Calculated properties

We ran DFT-LDA on Ga2NP (P-3m1) (remark: doubtful: it includes the strain energy of another functional's geometry) and found that its ΔHf is 0.13 eV per atom.

When K2CoMnF7 (Imma) is calculated with PBE+U, the ΔHf is -2.80 eV per atom.

We ran r²SCAN+D3(BJ) on ordered Sr0.5Ca0.5O (P4/mmm) (remark: doubtful: it includes the strain energy of another functional's geometry) and found that its ΔHf is -3.15 eV per atom.

When GaAl2BN4 (Pmm2) is calculated with rev-vdW-DF2, the ΔHf is -0.59 eV per atom.